At the DFT (r2SCAN) level, the (112̄0) face of Fe₂Co₂Ge in R3̄m shows a surface energy of 2.0 J/m².

At the r²SCAN+rVV10 level, the (01-15) surface of CdInSbTe in R3m (remark: may be polar) shows a surface energy of 0.6 J/m².

According to DFT (r2SCAN), the (010) surface of FeCo2Sn3 in Pmma has a surface energy of 0.9 J/m².

According to r²SCAN+rVV10, the (0001) face of NaCaCl₃ in R3̄ has a surface energy of 0.3 J/m².

According to r²SCAN+rVV10, the (112̄0) face of Sr₃V₂O₈ in R3̄m has a surface energy of 0.9 J/m².

According to r²SCAN+rVV10, the (110) surface of Ho2PdO4 in Cmce has a surface energy of 1.9 J/m².

At the DFT (r2SCAN) level, the (11-23) surface of LaMg2Ni9 in R-3m shows a surface energy of 1.9 J/m².

At the DFT (r2SCAN) level, the (211) face of LuFeB₄ in Pbam shows a surface energy of 2.3 J/m².

At the DFT (r2SCAN) level, the (101̄1) face of CeCuIn in P6̄2m shows a surface energy of 1.1 J/m².

According to DFT (r2SCAN), the (121) face of MgPd₄H₄ in I4/m (same orientation, cut at a different position) has a surface energy of 0.9 J/m².

At the DFT (r2SCAN) level, the (001) face of Sr₃B₂S₆ in C2/c shows a surface energy of 0.3 J/m².

According to r²SCAN+rVV10, the (102) face of chalcopyrite CdSnSb₂ has a surface energy of 0.6 J/m².

According to r²SCAN+rVV10, the (110) face of Ag₂I₃Br in P1̄ has a surface energy of 0.2 J/m².

At the DFT (r2SCAN) level, the (0001) face of KScSiO₄ in P31c (remark: may be polar) shows a surface energy of 1.2 J/m².

According to DFT (r2SCAN), the (0001) surface of BaHf(BO3)2 in R-3c has a surface energy of 0.7 J/m².

At the DFT (r2SCAN) level, the (331) surface of ZrRhSb in F-43m (remark: may be polar) shows a surface energy of 1.9 J/m².

According to DFT (r2SCAN), the (110) face of PaO₂ in Fm3̄m has a surface energy of 1.4 J/m².

At the DFT (r2SCAN) level, the (001) face of Ti₃C in Immm shows a surface energy of 1.9 J/m².

At the r²SCAN+rVV10 level, the (11̄0) face of KCl₅ in P1̄ shows a surface energy of 0.2 J/m².

According to DFT (r2SCAN), the (0001) face of NaCaP in P6̄2m (remark: perhaps lowered by a distortion) has a surface energy of 0.8 J/m².

According to DFT (r2SCAN), the (112̄3) face of Mg₂AlCr₃S₈ in R3̄m (remark: may be polar) has a surface energy of 0.9 J/m².

At the DFT (r2SCAN) level, the (111) surface of B20 MnSi in P213 shows a surface energy of 2.1 J/m².

According to DFT (r2SCAN), the (331) face of cubic Laves phase HfCo₂ has a surface energy of 2.6 J/m².

According to DFT (r2SCAN), the (112̄0) face of Fe₆Zn in R3̄m has a surface energy of 2.2 J/m².

According to DFT (r2SCAN), the (110) face of L12 ScAl₃ has a surface energy of 1.6 J/m².

According to DFT (r2SCAN), the (211) surface of Bi12TiO20 in I23 has a surface energy of 0.6 J/m².

According to DFT (r2SCAN), the (10-11) surface of PbAs2O6 in P-31m has a surface energy of 0.6 J/m².

According to DFT (r2SCAN), the (301) surface of LiBaN in Pnma (remark: may be polar) has a surface energy of 0.5 J/m².

At the DFT (r2SCAN) level, the (100) face of Mn₂Al₃ in P4₁32 shows a surface energy of 1.5 J/m².

At the DFT (r2SCAN) level, the (101̄2) face of Na₃BrCl₂ in P3̄m1 shows a surface energy of 0.2 J/m².

According to DFT (r2SCAN), the (100) face of G-phase Ta₆Co₁₆Ge₇ has a surface energy of 2.4 J/m².

According to DFT (r2SCAN), the (001) face of Rb₄As₂S₅ in Cm has a surface energy of 0.2 J/m².